* ZrTiPt2Si2 [P-4m2], neutral Zr-on-Ti antisite, 48-atom cell: hybrid DFT (HSE06) mean outward shift of the defect site's first shell of neighbours 0.085 Å, largest shift of a host atom 0.086 Å
* Y4SnN2S [P-6m2], neutral Y vacancy (site 1 of 2), 32-atom cell: DFT (r2SCAN) mean outward shift of the defect site's first shell of neighbours 0.213 Å, largest shift of a host atom 0.214 Å
* Pb4S3Se [Pmm2], neutral Se vacancy, 32-atom cell: rVV10 mean outward shift of the defect site's first shell of neighbours -0.124 Å, largest shift of a host atom 0.248 Å
* Pb3SnSSe3 [R3m, #160], neutral Va_Pb (site 2 of 3), supercell size: 32 atoms: DFT (r2SCAN) mean outward shift of the defect site's first shell of neighbours 0.133 Å, largest shift of a host atom 0.274 Å
* Ti2FeAl3 [P6_3/mmc, #194], neutral Va_Al, supercell size: 36 atoms: DFT (r2SCAN) (remark: doubtful) mean outward shift of the defect site's first shell of neighbours -0.038 Å, largest shift of a host atom 0.204 Å
* ZrCu4Zn [F-43m, #216], neutral Va_Zn, supercell size: 24 atoms: DFT (r2SCAN) mean outward shift of the defect site's first shell of neighbours -0.023 Å, largest shift of a host atom 0.192 Å
* ordered Hg0.6Zn0.4Se0.2Te0.8 [Imm2, #44], neutral Va_Hg (site 3 of 3), supercell size: 30 atoms: DFT (r2SCAN) mean outward shift of the defect site's first shell of neighbours -0.289 Å, largest shift of a host atom 0.326 Å
* La5Y3Sb8 [R-3m, #166], neutral Va_La (site 3 of 3), supercell size: 32 atoms: DFT (r2SCAN) mean outward shift of the defect site's first shell of neighbours 0.040 Å, largest shift of a host atom 0.071 Å
* In2Al5P4As3 [R3m, #160], neutral Va_As (site 3 of 3), supercell size: 42 atoms: DFT (r2SCAN) mean outward shift of the defect site's first shell of neighbours -0.314 Å, largest shift of a host atom 0.471 Å
* ordered SrRhGe0.5Si0.5 [P4mm, #99], neutral Va_Rh, supercell size: 24 atoms: DFT (r2SCAN) mean outward shift of the defect site's first shell of neighbours -0.213 Å, largest shift of a host atom 0.296 Å
* ScZr2Au6 [C2/m, #12], neutral Sc_Zr, supercell size: 27 atoms: DFT (r2SCAN) mean outward shift of the defect site's first shell of neighbours -0.005 Å, largest shift of a host atom 0.014 Å
* Ti2TaW2N5 [P3m1, #156], neutral W_Ti (site 1 of 2), supercell size: 40 atoms: DFT (r2SCAN) mean outward shift of the defect site's first shell of neighbours -0.010 Å, largest shift of a host atom 0.029 Å
* BaNiCu2 [R3m, #160], neutral Va_Ni, supercell size: 32 atoms: DFT (r2SCAN) mean outward shift of the defect site's first shell of neighbours 0.027 Å, largest shift of a host atom 0.192 Å
* PtNi3GeSi3 [R3], neutral Pt vacancy, 32-atom cell: DFT (r2SCAN) mean outward shift of the defect site's first shell of neighbours -0.123 Å, largest shift of a host atom 0.317 Å
* ScCu5Sn2 [P4/mmm], neutral Sn vacancy (12-fold site), 32-atom cell: DFT-PBEsol mean outward shift of the defect site's first shell of neighbours 0.028 Å, largest shift of a host atom 0.466 Å
* Cd3Hg2ZnS6 [P3m1, #156], neutral Va_Cd (site 2 of 3), supercell size: 48 atoms: DFT (r2SCAN) mean outward shift of the defect site's first shell of neighbours -0.141 Å, largest shift of a host atom 0.186 Å
* La2Pt3NiAl4 [P-4m2, #115], neutral Va_Pt (5-fold site), supercell size: 30 atoms: DFT (r2SCAN) mean outward shift of the defect site's first shell of neighbours 0.075 Å, largest shift of a host atom 0.135 Å
* Ru2CoCu [P-6m2, #187], neutral Cu_Co, supercell size: 36 atoms: DFT-PBEsol mean outward shift of the defect site's first shell of neighbours 0.027 Å, largest shift of a host atom 0.039 Å
* Sr2HfSnO6 [P21/c], neutral Sn-on-Sr antisite, 40-atom cell: DFT (r2SCAN) mean outward shift of the defect site's first shell of neighbours 0.086 Å, largest shift of a host atom 0.226 Å
* WRh7 [Fm-3m, #225], neutral Va_Rh (next to 12 Rh), supercell size: 32 atoms: DFT (r2SCAN) mean outward shift of the defect site's first shell of neighbours -0.008 Å, largest shift of a host atom 0.008 Å
* NaPSe3 [P-1, #2], neutral Va_Se (site 1 of 3), supercell size: 30 atoms: DFT-PBEsol mean outward shift of the defect site's first shell of neighbours -0.043 Å, largest shift of a host atom 0.622 Å
* Ti3Cu4In [P4/mmm, #123], neutral Va_In, supercell size: 32 atoms: DFT (r2SCAN) mean outward shift of the defect site's first shell of neighbours -0.151 Å, largest shift of a host atom 0.270 Å
* Ga3Al4As7 [Imm2, #44], neutral As_Al (site 1 of 2), supercell size: 28 atoms: DFT (r2SCAN) mean outward shift of the defect site's first shell of neighbours 0.144 Å, largest shift of a host atom 0.173 Å
* ordered Ga0.375Al0.625P0.875As0.125 [R3m, #160], neutral Va_P (site 3 of 7), supercell size: 48 atoms: DFT (r2SCAN) mean outward shift of the defect site's first shell of neighbours -0.153 Å, largest shift of a host atom 0.449 Å
* Sr3Ga3N5 [P-1, #2], neutral Va_Sr (site 3 of 3), supercell size: 44 atoms: hybrid DFT (HSE06) mean outward shift of the defect site's first shell of neighbours 0.141 Å, largest shift of a host atom 0.466 Å
* Sc3Ti2TaN6 [C2/m, #12], neutral Va_Ti, supercell size: 36 atoms: DFT (r2SCAN) mean outward shift of the defect site's first shell of neighbours 0.115 Å, largest shift of a host atom 0.131 Å
* Cs3MnO3 [P1, #1], neutral Va_Cs (5-fold site), supercell size: 28 atoms: hybrid DFT (HSE06) mean outward shift of the defect site's first shell of neighbours 0.235 Å, largest shift of a host atom 0.667 Å
* LiSr2RuO6 [Fm-3m, #225], neutral Ru_Li, supercell size: 40 atoms: DFT (r2SCAN) mean outward shift of the defect site's first shell of neighbours -0.067 Å, largest shift of a host atom 0.102 Å
* Au12CuIn3 [Amm2, #38], neutral Va_In (site 2 of 2), supercell size: 32 atoms: DFT (r2SCAN) mean outward shift of the defect site's first shell of neighbours -0.061 Å, largest shift of a host atom 0.119 Å
* MnPt2Ag [P4/mmm, #123], neutral Ag_Mn, supercell size: 32 atoms: DFT (r2SCAN) mean outward shift of the defect site's first shell of neighbours 0.033 Å, largest shift of a host atom 0.059 Å
* LaRhNiSnAs [P4/nmm, #129], neutral As_Rh, supercell size: 30 atoms: DFT (r2SCAN) mean outward shift of the defect site's first shell of neighbours 0.127 Å, largest shift of a host atom 0.350 Å
* Zn6S3Se2Te [P3m1, #156], neutral Va_Zn (site 6 of 6), supercell size: 36 atoms: DFT (r2SCAN) mean outward shift of the defect site's first shell of neighbours 0.000 Å, largest shift of a host atom 0.184 Å